Compound  Space group  System  lab value  Theory  Remark  Computed band gap [eV]
CaLaNi$_{4}$Ge$_{2}$  P$\bar{6}$m2, hexagonal  -  -  HSE06  -  0.00
Fe$_{2}$Al  I4$_{1}$/amd, tetragonal  (110) surface plane, d$_{slab}$ = 3.8 Å  -  HSE06  -  0.00
Pt$_{3}$Bi$_{4}$Te$_{2}$  P31m, trigonal  (10$\bar{1}$0) surface plane, d$_{slab}$ = 6.1 Å  -  HSE06  -  0.00
TlAgAlF$_{5}$  Imm2, orthorhombic  -  -  DD-r2SCANH  -  7.21
Hg$_{2}$ZnS$_{3}$  Cmc2$_{1}$, orthorhombic  (100) surface plane, d$_{slab}$ = 6.0 Å  -  HSE06  -  2.51
HfVGa  P4/nmm, tetragonal  -  -  HSE06  -  0.00
D011 NiAl$_{3}$  -  (001) surface plane, d$_{slab}$ = 9.6 Å  bulk NiAl3 (Pnma): band gap = 0 eV (metallic, no gap)  r2SCAN  -  0.00
Mg$_{3}$BeCd$_{2}$Se$_{6}$  P1, triclinic  -  -  HSE06  -  2.85
HfZrAg  P4/mmm, tetragonal  -  -  MS0  -  0.00
MoCu5  P4/mmm  (110) surface, 9.0 Å film  -  HSE12s  -  0.00
Ag$_{6}$Al  R$\bar{3}$, rhombohedral  (11$\bar{2}$0) surface plane, d$_{slab}$ = 3.8 Å  -  HSE06  -  0.00
V$_{3}$W$_{3}$Cr$_{2}$  -  (010)-oriented film, ~8 Å thick ({110} of the parent tetragonal lattice), outermost V replaced by Mo  -  EV93  -  0.00
BeHg$_{3}$Te$_{2}$S$_{2}$  Amm2, orthorhombic  -  -  r2SCAN50  -  2.81
Cd$_{4}$FeOSe$_{4}$  I$\bar{4}$, tetragonal  (100) surface plane, d$_{slab}$ = 18.1 Å  -  HSE06  doubtful  0.83
Cr$_{4}$AlGeC$_{2}$  P$\bar{6}$m2, hexagonal  (11$\bar{2}$0) surface plane, d$_{slab}$ = 7.1 Å  -  PBEsol  -  0.00
ordered In$_{0.6}$Ga$_{0.4}$P$_{0.8}$Sb$_{0.2}$  Cm, monoclinic  -  -  LDA  -  0.00